Computed values

Within r²SCAN, monoclinic EuO(OH) [P21/m] is found to have a ρ of 6.49 g/cm³, an energy relative to the most stable decomposition products of -27 meV per atom and an atomization energy per atom of 4.95 eV per atom.
Within r²SCAN, tetragonal K2UO4 [I4/mmm] is found to have a ρ of 5.08 g/cm³, an energy relative to the most stable decomposition products of -64 meV per atom and an atomization energy per atom of 5.50 eV per atom.
BaGe [Cmcm] was studied in PBE, where its ρ equals 5.20 g/cm³, its energy relative to the most stable decomposition products equals -34 meV per atom, its atomization energy per atom equals 3.42 eV per atom and its total density of states (TDOS) at EF equals 0.315 per eV per atom.
hexagonal BaRh3Pb2 [P6mm] (spin polarisation off) was studied in r²SCAN, where its ρ equals 10.68 g/cm³, its atomization energy per atom equals 4.31 eV per atom and its total density of states (TDOS) at EF equals 0.44 per eV per atom.
orthorhombic CaBiO3 [Pnma] was studied in r²SCAN, where its ρ equals 6.85 g/cm³, its energy relative to the most stable decomposition products equals 51 meV per atom, its atomization energy per atom equals 4.54 eV per atom and its total density of states (TDOS) at EF equals 0.22 per eV per atom.
Within r²SCAN, Zr2CP [P63/mmc] is found to have a ρ of 5.91 g/cm³, an energy relative to the most stable decomposition products of 38 meV per atom, an atomization energy per atom of 6.84 eV per atom and a total density of states (TDOS) at EF of 0.42 per eV per atom.
cubic Ag2TcCl6 [Fm-3m] was studied in r2SCAN+rVV10, where its ρ equals 4.31 g/cm³, its energy relative to the most stable decomposition products equals 166 meV per atom and its atomization energy per atom equals 3.06 eV per atom.
Within r2SCAN+rVV10, YSc2S4 [Cmcm] is found to have a ρ of 3.63 g/cm³, an atomization energy per atom of 5.88 eV per atom and a total density of states (TDOS) at EF of 0.40 per eV per atom.
Within r²SCAN, orthorhombic BaEuSn2O6 [Cmmm] is found to have a ρ of 7.48 g/cm³, an energy relative to the most stable decomposition products of 51 meV per atom, an atomization energy per atom of 5.21 eV per atom and a total density of states (TDOS) at EF of 0.35 per eV per atom.
Within r2SCAN+rVV10, Cs2VI6 [I4/mmm] is found to have a ρ of 4.92 g/cm³, an energy relative to the most stable decomposition products of 32 meV per atom and an atomization energy per atom of 2.81 eV per atom.
Within r²SCAN, tetragonal SrAuGa2Si [I4mm] is found to have a ρ of 7.32 g/cm³, an atomization energy per atom of 3.65 eV per atom and a total density of states (TDOS) at EF of 0.29 per eV per atom.
Within r²SCAN, tetragonal EuAlHO2 [P4/mmm] is found to have a ρ of 6.72 g/cm³, an energy relative to the most stable decomposition products of 84 meV per atom, an atomization energy per atom of 5.18 eV per atom and a total density of states (TDOS) at EF of 0.02 per eV per atom.
triclinic AgGaCl5 [P-1] was studied in r2SCAN+rVV10, where its ρ equals 2.97 g/cm³, its energy relative to the most stable decomposition products equals 24 meV per atom and its atomization energy per atom equals 2.84 eV per atom.
Within PBEsol, cubic Zr8Fe4B [Fd-3m] is found to have a ρ of 7.25 g/cm³ and a total density of states (TDOS) at EF of 0.93 per eV per atom.
In the lab, BaMgF4 (Cmc21) shows a density of 4.539 g/cm³ (orthorhombic, 293 K, X-ray density). Within PBE, orthorhombic BaMgF4 [Cmc21] is found to have a ρ of 4.32 g/cm³, an energy relative to the most stable decomposition products of 2 meV per atom and an atomization energy per atom of 5.04 eV per atom.
Within r²SCAN, monoclinic Na2ZnO2 [P21/c] is found to have a ρ of 3.78 g/cm³, an energy relative to the most stable decomposition products of 9 meV per atom and an atomization energy per atom of 3.39 eV per atom.
rhombohedral Li2ErYTe4 [R-3m] was studied in r2SCAN+rVV10, where its ρ equals 5.73 g/cm³ and its energy relative to the most stable decomposition products equals 0 meV per atom.
tetragonal Pt4Ga3 [P4/mmm] was studied in r²SCAN, where its ρ equals 15.09 g/cm³, its atomization energy per atom equals 5.03 eV per atom and its total density of states (TDOS) at EF equals 0.21 per eV per atom.
Within r2SCAN+U, trigonal Rb2MoF6 [P-3m1] is found to have a ρ of 4.23 g/cm³ and an energy relative to the most stable decomposition products of -47 meV per atom.
Within PBE, Hf4Ir7Si6 [Im-3m] (no spin) is found to have a ρ of 14.05 g/cm³, an atomization energy per atom of 7.10 eV per atom and a total density of states (TDOS) at EF of 0.21 per eV per atom.
Within r²SCAN, rhombohedral Sr11Cu2S7 [R3m] is found to have a ρ of 3.50 g/cm³, an energy relative to the most stable decomposition products of 23 meV per atom, an atomization energy per atom of 4.13 eV per atom and a total density of states (TDOS) at EF of 0.26 per eV per atom.
Within r2SCAN+rVV10, monoclinic CdZnCl4 [P2/m] is found to have a ρ of 3.59 g/cm³ and an energy relative to the most stable decomposition products of 15 meV per atom.
Within r²SCAN, tetragonal Ni4CuZnSi2 [P4/mmm] is found to have a ρ of 7.98 g/cm³, an atomization energy per atom of 4.51 eV per atom and a total density of states (TDOS) at EF of 0.443 per eV per atom.
K2Mg5AlPb2 [I4/mmm] was studied in r²SCAN, where its ρ equals 3.73 g/cm³, its energy relative to the most stable decomposition products equals -7 meV per atom, its atomization energy per atom equals 2.12 eV per atom and its total density of states (TDOS) at EF equals 0.29 per eV per atom.
Within r²SCAN, orthorhombic Pu2RuSi3 [Fmmm] is found to have a ρ of 9.65 g/cm³, an energy relative to the most stable decomposition products of 130 meV per atom, an atomization energy per atom of 5.08 eV per atom and a total density of states (TDOS) at EF of 1.03 per eV per atom.
Within r²SCAN, monoclinic Na8Cd3S7 [Cm] is found to have a ρ of 2.84 g/cm³, an energy relative to the most stable decomposition products of 74 meV per atom and an atomization energy per atom of 2.88 eV per atom.
tetragonal SrRuGeF [P4/nmm] was studied in r²SCAN, where its ρ equals 6.11 g/cm³, its energy relative to the most stable decomposition products equals 70 meV per atom, its atomization energy per atom equals 5.08 eV per atom and its total density of states (TDOS) at EF equals 0.34 per eV per atom.
Within r²SCAN, Rb2HgF4 [I4/mmm] is found to have a ρ of 5.15 g/cm³ and an atomization energy per atom of 3.16 eV per atom.
CaMn3Fe3P4 [P-6m2] was studied in PBE, where its ρ equals 6.03 g/cm³, its energy relative to the most stable decomposition products equals 126 meV per atom, its atomization energy per atom equals 4.40 eV per atom and its total density of states (TDOS) at EF equals 0.73 per eV per atom.
When NaMnO2 (Pmmn) is measured, the density is 4.2 g/cm³ (β). Within r2SCAN+U+rVV10, orthorhombic NaMnO2 [Pmmn] is found to have a ρ of 4.29 g/cm³ and an energy relative to the most stable decomposition products of -70 meV per atom.
tetragonal ScNiAl [P4122] was studied in r²SCAN, where its ρ equals 4.71 g/cm³, its energy relative to the most stable decomposition products equals 11 meV per atom, its atomization energy per atom equals 4.72 eV per atom and its total density of states (TDOS) at EF equals 0.65 per eV per atom.
triclinic MgMnV2O6 [P1] was studied in r2SCAN+U, where its ρ equals 4.47 g/cm³ and its energy relative to the most stable decomposition products equals 19 meV per atom.